Calculated properties

Q: What does r2SCAN and r2SCAN+rVV10 give for Al5 Cu1 Te8 (C2, #5)?
A: The static permittivity is 10.

Q: What does r²SCAN give for Ba3 Ir1 La1 O6 (R-3c, #167)?
A: The static permittivity is 17.

Task: estimate the r2SCAN+U and HSE06 result for Al1 Cr1 Ga2 O6 (R3, #146).
Answer: static permittivity 12

Task: estimate the r2SCAN and HSE06 result for Ca1 Nb1 O7 Si2 (C2, #5).
Answer: static permittivity 11